Computed values

Compound & System & Functional & Remark & Result \\
\hline
GaAs₀.₃₁₂₅P₀.₄₃₇₅Sb₀.₂₅/gallium arsenide interface, strained to GaAs (001) & - & HSE06 + SOC & - & Ec(second layer) - Ec(first layer) -0.269 eV; Ev(first layer) - Ev(second layer) 0.164 eV; calculated bandgap of the first layer 1.409 eV; calculated bandgap of the second layer 1.304 eV \\
hexagonal Ru₂B₃ (10-11)/fcc copper (100) & - & r2SCAN+rVV10 & - & W_sep 3.78 J m⁻²; minimum interfacial distance 2.02 Å; work function difference (film minus the substrate) 0.61 eV \\
Au(111) on YPO4(100) (zircon structure) & - & r2SCAN+rVV10 & this method failed a lab check: a work of adhesion's change between two substrates & W_sep 0.60 J m⁻²; work of adhesion (capped at twice the metal surface energy) 0.60 J m⁻²; contact angle (CA) 121 ° \\
a-Al₀.₅Si₀.₅O₁.₀₇N₀.₄₆/Ga₂AsP insulator-semiconductor interface & - & dielectric-dependent PBE0 & a learned potential made the glass; this method failed its lab check & calculated gate dielectric bandgap 6.415 eV \\
tetragonal xenon difluoride (101)/tetragonal zinc gallium selenide (001) & - & r2SCAN+rVV10 & - & minimum interfacial distance 1.77 Å \\
CoSi₂(001)/Si₀.₅Ge₀.₅(001) interface with N substituted for Ge or Si & 1.62×10¹⁴/cm² & hybrid DFT (HSE06) & another sort of site lies lower; an idealized interface; the same calculation in r2SCAN failed its lab check & electron barrier height 0.60 eV; Schottky barrier height for holes 0.33 eV \\
a-Al₂Ba₂O₅/gallium nitride insulator-semiconductor interface & - & dielectric-dependent PBE0 & a learned potential made the glass & calculated gate dielectric bandgap 5.555 eV \\
niobium monosulfide–gallium nitride (0001) interface & - & DFT (r2SCAN) & - & areal energy density of the interface 1.05 J m⁻² \\